Computed values

PBEsol+D3(BJ) run on bismuth selenobromide [P63mc], 2D form, layer count 1 (remark: doubtful) finished: ionisation energy = 6.30 eV
SG4 run on Ag2BiSbSe4(110) slab [Imma], d_slab = 8.6 Å finished: ionisation energy = 4.31 eV
DFT-HSE06 run on silicon monosulfide, 2D form finished: ionisation energy = 5.53 eV
DFT-PBEsol run on ScBN2(11-20) slab [P3m1], d_slab = 4.6 Å finished: ionisation energy = 3.37 eV